Simulation summary

With DFT-LDA, we obtain for ScAlN2 (P4/mmm) (+1.6% biaxial strain in the (110) plane, other dimensions held) a wavenumber of the lowest-lying optical phonon at the Brillouin zone centre (negative if imaginary) of 115.9 cm-1.
Calculations on cubic CaCl$_2$ (calcium dichloride) (Fm$\bar{3}$m, No. 225) (+2% isotropic strain within the (001) plane) with GW (G0W0@PBE) yield a computed bandgap of 7.70 eV. Experiment gives unstrained CaCl2 (Pnnm) a band gap of 10.5 eV (single crystal, XPS and quantum yield).